First-principles data

ordered RbInTe0.5S1.5 [Fmm2] by HSE06 hybrid DFT -> calculated band gap 2.91 eV
RbSnBi [C2221], (110) slab by r2SCAN meta-GGA -> ionization potential 3.96 eV
TaMo [Cmmm] by r2SCAN meta-GGA -> density 13.80 g/cm³, energy above competing phases -13 meV/atom, cohesive energy 7.00 eV/atom, states at Fermi level 0.54 per eV per atom
Ni9In7Ga2 [P6/mmm] by phonons alone in PBEsol, at 300 K -> mean free path of electrons at 300 K 18.1 nm